Compound  Symmetry  Theory  ΔEf [eV atom⁻¹]
Al1 Au1 Se4 Zn2  No. 121  r²SCAN  -0.71
Ca3 O20 V17  No. 166  r2SCAN+U  -2.29
Dy1 Ge1 La1  No. 139  r²SCAN  -0.78
P2 Pr3  No. 166  r2SCAN+rVV10  -1.39
pyrite IrSe2  -  r²SCAN  -0.29
Bi4 O8 Te1 Y2  No. 139  r2SCAN+rVV10  -2.11
I1 Mo1 Se1  No. 216  r2SCAN+rVV10  -0.60
Mn1 N1  No. 123  r2SCAN+U  -0.26